DFT results

| formula | symmetry | functional | remark | formation energy [eV/atom] |
|---|---|---|---|---|
| rhombohedral Hf2MnFe3 | R-3m | r2SCAN | - | -0.24 |
| trigonal LaPtSbO6 | P-31m | r2SCAN | - | -1.96 |
| trigonal LaGaWO6 | P312 | GAM | - | -2.16 |
| rhombohedral VGaSe2 | R-3m | mBEEF | doubtful: it includes the strain energy of another functional's geometry | -0.36 |
| tetragonal LaPtAs | I41md | r2SCAN | - | -1.45 |
| orthorhombic AlB5N3As3 | Amm2 | HSE06 | doubtful: it includes the strain energy of another functional's geometry | 0.08 |
| rhombohedral TiVCN | R3m | r2SCAN | - | -1.23 |
| orthorhombic Cs2ZnS2 | Ibam | PBEsol | - | -1.11 |